DFT results

PBE0-D3(BJ)//ωB97X-D3(BJ) predicts that the product complex of the gas-phase ligand exchange Pt(acac)2 + AlH3 → PtH(acac) + AlH2(acac) (singlet; acac: acetylacetonate) (remark: not checked against measurements) has a relative enthalpy at 298 K (vs. separated reactants) of -196.6 kJ mol⁻¹.
ωB97M-V//ωB97X-D3(BJ) gives the reactant complex for gas-phase abstraction from ZrCl4 by CH3 to give ZrCl3 and CH3Cl (doublet) (remark: not checked against measurements) a relative enthalpy at 298 K (vs. separated reactants) of -17.2 kJ mol⁻¹.
PW6B95-D3(BJ)//ωB97X-D3(BJ) predicts that the reactant complex for gas-phase abstraction from RuOF4 by SiCl3 to give RuOF3 and SiCl3F (doublet) (remark: not checked against measurements) has a relative enthalpy at 298 K (vs. separated reactants) of -15.6 kJ mol⁻¹.
PBE0-D3(BJ)//ωB97X-D3(BJ) gives the reactant complex of the gas-phase abstraction Ru(EtCp)2 + OH → Ru(cyclo[C(CH2CH2)CHCHCHCH])(EtCp) + H2O (doublet) (remark: not checked against measurements) a relative enthalpy at 298 K (vs. separated reactants) of -32.3 kJ mol⁻¹.
r2SCAN-D4//ωB97X-D3(BJ) gives the reactant complex of the gas-phase reaction Si(CH3)3(N(CH3)2) + Si(OH)(CH3)(OSiH3)2 → Si(CH3)(OSiH3)2(OSi(CH3)3) + HN(CH3)2 (singlet; second reactant: a molecular model of a silanol beside a methyl; surface modeled: a low-k organosilicate) (remark: not checked against measurements) a relative enthalpy at 298 K (vs. separated reactants) of -50.9 kJ mol⁻¹.
ωB97M-V//ωB97X-D3(BJ) predicts that the association complex formed by SiH2I2 and Al(C2H5)3 in the gas phase before they exchange ligands to yield SiHI2CH2CH3 and AlH(C2H5)2 (singlet) (remark: not checked against measurements) has a relative enthalpy at 298 K (vs. separated reactants) of -30.0 kJ mol⁻¹.
r2SCAN-D4//ωB97X-D3(BJ) gives the pre-reaction complex of the gas-phase oxidative addition Ru(CH2CHCHCH2)(CO)2 + Si2H6 → Ru(CH2CHCHCH2)(SiH3)2(CO)2 (singlet) (remark: not checked against measurements) a relative enthalpy at 298 K (vs. separated reactants) of -113.9 kJ mol⁻¹.
PBE0-D3(BJ)//ωB97X-D3(BJ) gives the pre-reaction complex of the gas-phase oxidative addition W(CO)5 + N2H4 → W(NH2)2(CO)5 (singlet) (remark: not checked against measurements) a relative enthalpy at 298 K (vs. separated reactants) of -143.1 kJ mol⁻¹.
PBE0-D3(BJ)//ωB97X-D3(BJ) predicts that the product complex of the gas-phase reaction Si(CH3)2(N(CH3)2)2 + Si(O)(OSiH3)3 → Si(CH2)(CH3)(N(CH3)2)2 + Si(OH)(OSiH3)3 (doublet; second reactant: a molecular model of a non-bridging oxygen, which is an Si-O radical; surface modeled: silica) (remark: not checked against measurements) has a relative enthalpy at 298 K (vs. separated reactants) of -138.4 kJ mol⁻¹.
PW6B95-D3(BJ)//ωB97X-D3(BJ) gives the reactant complex of the gas-phase abstraction GaF3 + CH3 → GaF2 + CH3F (doublet) (remark: not checked against measurements) a relative enthalpy at 298 K (vs. separated reactants) of -50.8 kJ mol⁻¹.
ωB97M-V//ωB97X-D3(BJ) gives the reactant complex of the gas-phase oxidative addition Ir(hfac)(CO) + NH3 → IrH(hfac)(NH2)(CO) (singlet; hfac: hexafluoroacetylacetonate) (remark: not checked against measurements) a relative enthalpy at 298 K (vs. separated reactants) of -215.6 kJ mol⁻¹.
r2SCAN-D4//ωB97X-D3(BJ) gives the pre-reactive complex for gas-phase ligand exchange between WCl5 and SiH3N(CH3)2 to give W(N(CH3)2)Cl4 and SiH3Cl (doublet) (remark: not checked against measurements; strong spin-orbit coupling is left out) a relative enthalpy at 298 K (vs. separated reactants) of -74.2 kJ mol⁻¹.